crystal, space group, system, functional, remark, formation energy [eV atom⁻¹], observed
Zn2Au3Pd3Ca8, #42, -, OFR2, doubtful: it includes the strain energy of another functional's geometry, -0.61, -
Y4Ni2Ru2Ga, Cm, -, HSE06, doubtful: it includes the strain energy of another functional's geometry, -0.51, -
Rh2Ta, #63, -, vdW-DF2, doubtful: it includes the strain energy of another functional's geometry, -0.42, -
GaMgPd4Y6, #139, -, SevenNet-l3i5 (machine-learned potential), -, -0.71, -
NbTa2Sr4LiO12, #139, -, mBEEF, -, -3.14, -
Pt3O4, #223, -, r²SCAN, -, -0.57, Pt3O4 (phase not stated): formation enthalpy -39 kcal/mol (298 K)
Pd4RhCa5, #123, -, rev-vdW-DF2, doubtful: it includes the strain energy of another functional's geometry, -0.60, -
ZnCaBa, #107, -, r2SCAN+SOC, -, -0.13, -
CuRu2Sc3, #123, -, PBEsol, -, -0.49, -
Ni3Mg2LiH9, #164, -, HSE06, doubtful: it includes the strain energy of another functional's geometry, -0.23, -
Au5Lu3, #189, -, LDA, doubtful: it includes the strain energy of another functional's geometry, -0.83, -
W3Ta3C2N4, #156, -, r2SCAN+D3(BJ)+SOC, -, -0.80, -
Ti5MnIr6, P2/m, -, r²SCAN, not the ground state, -0.90, -
Ag3CuY4Se8, #156, -, MACE-MPA-0 (machine-learned potential), -, -1.22, -
GaPd6Sr2, #12, -, r²SCAN, -, -0.62, -
Sn4NiLa2, #38, -, HSE06, doubtful: it includes the strain energy of another functional's geometry, -0.75, -
AlPS4, #12, -, rVV10, -, -0.68, -
HfSTe, #156, "nanosheet, 1L nanosheet", rVV10, -, -1.11, -
Nb3VN5, Cm, -, PET-MAD-S 1.6 (machine-learned potential), -, -1.21, -
YRuO4, P21/c, -, SevenNet-l3i5 (machine-learned potential), -, -2.02, -
MgPb2S3, Immm, -, HSE06, -, -0.84, -
ZnCuIrSr, #160, -, mBEEF, doubtful: it includes the strain energy of another functional's geometry, -0.22, -
ZrHfCTe, #164, -, PBEsol, -, -0.97, -
ZrSnBr6, #12, -, LDA, doubtful: it includes the strain energy of another functional's geometry, -1.44, -
Zr2AuB2, Cmmm, -, PET-MAD-S 1.6 (machine-learned potential), -, -0.82, -
GaCd2AgTe4, #6, -, HSE06, -, -0.42, -
Hf2PSe2, #166, -, r2SCAN+D3(BJ), -, -1.51, -
PtAuPdCu3, I4/mmm, -, PET-OMat-S (machine-learned potential), -, -0.12, -
MoW2NbTa2, #107, -, PBEsol, -, -0.12, -
NiHf6Se2, #189, -, PET-OMat-S (machine-learned potential), -, -0.57, -
CuAg4, #63, -, PET-MAD-S 1.6 (machine-learned potential), -, 0.06, -
Ga3YLa2In3, #38, -, WC, doubtful: it includes the strain energy of another functional's geometry, -0.57, -